Computed values

Q: What does r²SCAN give for interstitial Li in diamond-cubic Ge [Fd-3m] (charge +1)?
A: The distance from Li to Ge (the 4 nearest Ge) is 2.54 Å, the stretching force constant between Li and Ge (the 4 nearest Ge) is 2.2 eV/Å², the distance from Li to Ge (the 5th to 10th nearest Ge) is 2.87 Å and the stretching force constant between Li and Ge (the 5th to 10th nearest Ge) is 0.8 eV/Å².